First-principles data

Calculations on an ordered monolayer of the carboxylic acid C3H6O2 (R-COOH → RCOO* + ½ H2, R = ethyl) on pristine Au(111) (molecular coverage 4.58 nm⁻², 1 per periodic cell) with rev-vdW-DF2 (remark: without the herringbone reconstruction) yield an average number of molecule–surface bonds of 2 per molecule and an average length of the bonds between the molecule's oxygen and surface gold of 2.24 Å.